First-principles data

DFT (PBEsol) run on BaMnOsO6 (space group #149), -4.5% equibiaxial strain in (0001), other strain components zero finished: largest local spin magnetic moment μ_spin = 2.355 Bohr magnetons